Calculated properties

r²SCAN predicts that HfHO (space group P-4m2) has a net magnetic moment of 0.00 μB per atom.